formula & space group & system & theory & remark & result \\
\hline
CaPS₃ & - & neutral Ca-site vacancy (VCa) in a sheet, 40-atom host supercell & PBEsol+D3 & - & electron affinity 6.71 eV \\
InGa6P7 & R3 & Al substituting for Ga (site 1 of 2), 8.33% Al & DD-r2SCANH & doubtful: the k-points may have missed a band edge, or a crossing of bands & computed widest DOS gap near the Fermi level EF 2.422 eV; computed HOMO-LUMO energy gap ΔEHL 2.422 eV \\
Y2RhGa3 & P63/mmc & (10-10) surface, 14.2 Å film & vdW-DF-C09 & - & work function φ 2.69 eV \\
Mo₂TaTi₂(0001) slab & R3̄m & 4.6 Å thick film & HSE06 & - & mean density of states in a window of roughly ±0.2 eV centred on EF 0.779 states/eV per atom \\